wurtzite aluminium nitride (space group P6<sub>3</sub>mc), Be-Zn pair (Be<sub>Al</sub>–Zn<sub>Al</sub>), charge -1, spin 1/2, about Cs symmetry, nucleus: N with 4 Al at 1.88 to 1.90 Å, 2.92 Å from the atom with the most spin, mean of 2 alike / hybrid DFT (HSE06) / principal ¹⁴N hyperfine value (smallest in size): 0.48 MHz / principal ¹⁴N hyperfine value (middle in size): 0.52 MHz / principal ¹⁴N hyperfine value (largest in size): 5.82 MHz / core-polarization part of the isotropic ¹⁴N hyperfine coupling: -1.62 MHz